Formula & Symmetry & Case & Theory & Result \\
\hline
Zr$_4$TaC$_5$ & I4/mmm & - & DFT-r2SCAN & γ (most stable face and termination, C-rich limit) 1.70 J/m2 \\
Hf$_4$SnC$_3$ & P6$_3$/mmc & - & DFT-r2SCAN & γ (most stable face and termination, C-rich limit) 0.99 J/m2; C-rich-limit work function ϕ of the energetically favoured termination of the easiest-to-form face 5.16 eV \\
Ti4TaC5 & I4/m & - & DFT-r2SCAN & γ (most stable face and termination, C-rich limit) 1.71 J/m2; C-rich-limit work function ϕ of the energetically favoured termination of the easiest-to-form face 4.08 eV \\
Hf$_4$NbC$_5$ & I4/mmm & - & DFT-r2SCAN & γ (most stable face and termination, C-rich limit) 1.70 J/m2; C-rich-limit work function ϕ of the energetically favoured termination of the easiest-to-form face 3.67 eV \\
Sc$_2$WC$_2$ & C2/c & - & DFT-r2SCAN & γ (most stable face and termination, C-rich limit) 1.68 J/m2; C-rich-limit work function ϕ of the energetically favoured termination of the easiest-to-form face 3.53 eV \\
Nb2Mo2AlC3 & P63/mmc & - & DFT-r2SCAN & γ (most stable face and termination, C-rich limit) 1.81 J/m2; C-rich-limit work function ϕ of the energetically favoured termination of the easiest-to-form face 3.88 eV \\
Ti$_3$NbC$_4$ & Cmmm & - & DFT-r2SCAN & γ (most stable face and termination, C-rich limit) 1.54 J/m2; C-rich-limit work function ϕ of the energetically favoured termination of the easiest-to-form face 3.84 eV \\
Zr$_2$AlC MAX phase & - & - & DFT-r2SCAN & γ (most stable face and termination, C-rich limit) 1.92 J/m2; C-rich-limit work function ϕ of the energetically favoured termination of the easiest-to-form face 4.51 eV \\
La3AlC3 & Pmma & - & DFT-r2SCAN & γ (most stable face and termination, C-rich limit) 0.79 J/m2; C-rich-limit work function ϕ of the energetically favoured termination of the easiest-to-form face 2.39 eV \\
La$_2$C & Fd-3m & rich: C & DFT-r2SCAN & γ (most stable face and termination, C-rich limit) 0.48 J/m2; C-rich-limit work function ϕ of the energetically favoured termination of the easiest-to-form face 3.15 eV \\
HfNb$_3$C & Pnma & - & DFT-r2SCAN & γ (most stable face and termination, C-rich limit) 2.18 J/m2; C-rich-limit work function ϕ of the energetically favoured termination of the easiest-to-form face 4.05 eV \\
Ti$_4$MoC$_5$ & P6$_3$/mmc & rich: C & DFT-r2SCAN & γ (most stable face and termination, C-rich limit) 2.58 J/m2 \\
Zr$_4$AlC$_3$ & P6$_3$/mmc & - & DFT-r2SCAN & γ (most stable face and termination, C-rich limit) 1.99 J/m2; C-rich-limit work function ϕ of the energetically favoured termination of the easiest-to-form face 4.54 eV \\
LaB$_2$C & R-3m & - & DFT-r2SCAN & γ (most stable face and termination, C-rich limit) 0.57 J/m2; C-rich-limit work function ϕ of the energetically favoured termination of the easiest-to-form face 3.28 eV \\
V$_3$CAs & Cmcm & - & DFT-r2SCAN & γ (most stable face and termination, C-rich limit) 1.35 J/m2 \\
Re$_2$C & P6$_3$/mmc & - & DFT-r2SCAN & γ (most stable face and termination, C-rich limit) 3.55 J/m2; C-rich-limit work function ϕ of the energetically favoured termination of the easiest-to-form face 4.84 eV \\
Y2CoC & Immm & - & DFT-r2SCAN & γ (most stable face and termination, C-rich limit) 0.83 J/m2; C-rich-limit work function ϕ of the energetically favoured termination of the easiest-to-form face 3.39 eV \\
Ti3VC4 & Cmmm & - & DFT-r2SCAN & γ (most stable face and termination, C-rich limit) 1.60 J/m2; C-rich-limit work function ϕ of the energetically favoured termination of the easiest-to-form face 4.16 eV \\
V$_{12}$Al$_3$C$_8$ & P6$_3$/mcm & - & DFT-r2SCAN & γ (most stable face and termination, C-rich limit) 1.64 J/m2; C-rich-limit work function ϕ of the energetically favoured termination of the easiest-to-form face 4.22 eV \\
TaNb$_2$C$_2$ & Immm & - & DFT-r2SCAN & γ (most stable face and termination, C-rich limit) 2.24 J/m2; C-rich-limit work function ϕ of the energetically favoured termination of the easiest-to-form face 4.04 eV \\